Calculated properties

HSE06 (partly with r²SCAN force constants) + T-matrix and Boltzmann transport run on 4H-carborundum, Mo_C defect, 4H, C(h) site, q = +2, Mo off-site in an interstitial-vacancy-like geometry, no phonon-carrier scattering, n_def = 1e20 cm⁻³ (remark: the same calculation in r2SCAN missed its lab check on dopants that give free carriers; the defect's scattering is probably a little low; from a small supercell, whose images affect the defect strongly) finished: average phonon-defect scattering rate at 2 THz due to force-constant changes only = 0.66 ns⁻¹, average phonon-defect scattering rate at 3 THz due to force-constant changes only = 4.5 ns⁻¹, average phonon-defect scattering rate at 4 THz due to force-constant changes only = 35 ns⁻¹, average phonon-defect scattering rate at 6 THz due to force-constant changes only = 89 ns⁻¹, average phonon-defect scattering rate at 8 THz due to force-constant changes only = 180 ns⁻¹, average phonon-defect scattering rate at 12 THz due to force-constant changes only = 180 ns⁻¹